La12Ni5Bi (Immm, orthorhombic)
functional: r2SCAN meta-GGA
avg. Bader vol. (La): 29.8 Å³
avg. Bader vol. (Ni): 24.4 Å³
avg. Bader vol. (Bi): 48.0 Å³

Mg2Pt3Au3 (Pmmm)
functional: r2SCAN meta-GGA
avg. Bader vol. (Mg): 5.2 Å³
avg. Bader vol. (Pt): 20.0 Å³
avg. Bader vol. (Au): 19.4 Å³

Ag3SF2 (Immm, orthorhombic)
functional: r2SCAN meta-GGA
elastic tensor component C11: 91.4 GPa
elastic tensor component C12: 62.2 GPa
elastic tensor component C13: 70.0 GPa
elastic tensor component C22: 124 GPa
elastic tensor component C23: 65.8 GPa
elastic tensor component C33: 83.6 GPa

BaCa2MgSi2O8 (P-3, trigonal)
functional: r2SCAN meta-GGA
energy separation between the two highest valence bands: 0.00 eV